Calculations on a free-standing (111) film of 5 cation layers cut from polar orthorhombic (Pca21) HfO2 (polar axis c, at -1.5% biaxial strain, bare) with r2SCAN+rVV10 (remark: not checked against measurements) yield a polar displacement in the film's middle as a share of the bulk's (along the bulk's direction) of 73 %, a polar displacement of the cations relative to the anions in the film's middle (in-plane magnitude) of 0.219 Å and a polar displacement of the cations relative to the anions in the film's middle (toward the positive face) of 0.072 Å. Calculations on a free-standing (111) film of 8 cation layers cut from polar orthorhombic (Pca21) Hf0.5Zr0.5O2 (polar axis c, Hf and Zr in alternate planes, with 1 × (F⁻ added on the positive face and O replaced by F on the negative face) per 45 Å² cell) with r2SCAN+rVV10 (remark: not checked against measurements) yield a polar displacement in the film's middle as a share of the bulk's (along the bulk's direction) of 104 %, a polar displacement of the cations relative to the anions in the film's middle (in-plane magnitude) of 0.241 Å and a polar displacement of the cations relative to the anions in the film's middle (toward the positive face) of 0.177 Å.